Crystal, Space group, Case, Functional, Result
Ca2PbO4, Pbam, -, DFT (PBEsol), frequency of the lowest Γ-point optical mode (negative values denote imaginary frequencies) 75.13 cm-1; average electronic part of the relative permittivity 4.713; mean long-wavelength refractive index 2.171
ordered Sn₀.₇₅Si₀.₂₅O₂, Cmmm, -, SevenNet-0 (machine-learned potential), frequency of the lowest Γ-point optical mode (negative values denote imaginary frequencies) 116.8 cm-1
aluminum antimonide, R-3m, external pressure of 4 GPa, r2SCAN meta-GGA, frequency of the lowest Γ-point optical mode (negative values denote imaginary frequencies) 68.80 cm-1
boron nitride, -, "ultrathin sheet, biaxial in-plane strain ε = +0.75%", MS2, frequency of the lowest Γ-point optical mode (negative values denote imaginary frequencies) 813.8 cm-1